Within r²SCAN, SrNiSeO6 (P312) (at 2 GPa) is found to have a wavenumber of the lowest-lying optical phonon at the Brillouin zone centre (negative if imaginary) of 132.2 cm-1, a ⟨ε∞⟩ of 5.014 and an orientationally averaged refractive index in the long-wavelength limit of 2.239.
Cs2KAlH6 (Fm-3m) was studied in HSE06+BSE, where its refractive index at 589 nm including excitonic effects equals 2.091.
monoclinic YScNb2O8 (P2) was studied in GGA-PBEsol, where its volume per atom equals 11.7 Å³ per atom.
Within GGA-PBEsol, orthorhombic In3SbP3As (Amm2) (in the In3GaP3As lattice) is found to have a D(E) averaged from about 0.2 eV below to about 0.2 eV above EF of 0.318 states/eV per atom.